Computed values

crystal  symmetry  case  method  calculated band gap [eV]
NbMoO5  Amm2  -0.75% biaxial strain in the (001) plane  DFT-PBEsol  0.00
ZrSnO$_{4}$  P$\bar{3}$m1  -  HSE06@PBE  3.61